Calculated properties

Compound; Space group; System; Theory; Remark; Result
orthorhombic Zn3SSeTe; Imm2; (100)-oriented surface, 4.0 Å thick film; r2SCAN+D3(BJ); -; electron affinity 3.1 eV
rhombohedral LiGaMn2O6; R3; N substituting for O (site 1 of 2), N doping level: 8.33%; PBEsol; -; "M_tot per cell 11 μB; maximum local spin moment 2.524 μB"
tetragonal MgHf2Zr; P4mm; (110)-oriented surface, 10.9 Å thick film; r2SCAN; -; "mean nearest-neighbour (NN) spacing 3.043 Å; film thickness measured between the outermost atomic centers 8.843 Å; closest atom–atom distance 2.968 Å"
tetragonal Ni4Cu4Zn; I4/mmm; (001)-oriented surface, 5.3 Å thick film; vdW-DF3-opt1; -; DOS near E_F (about ±0.2 eV) 1.388 states/eV per atom
tetragonal Y8Al; I4/mmm; -; PBEsol; -; bulk elastic modulus 45 GPa
Rb2PdF6; Fm-3m; (111) surface, 9.9 Å film; r2SCAN+D3(BJ)-ATM; -; VBM depth below vacuum 7.4 eV
Ta3Mo; -; (100)-oriented film, ~9 Å thick ({110} of the parent cubic lattice), outermost Mo replaced by W; r2SCAN; -; DOS near E_F (about ±0.2 eV) 0.975 states/eV per atom
W4MoS7Se3; Cm; sheet, 1 layer; r2SCAN+D3(BJ); doubtful; VBM depth below vacuum 5.8 eV